{"compound": "ferroelectric lithium tantalate", "space_group": "R3c", "system": "neutral Li-on-Ta antisite, 40-atom cell, from the pure elements", "method": "DFT-PBE", "E_form [eV]": 12.6}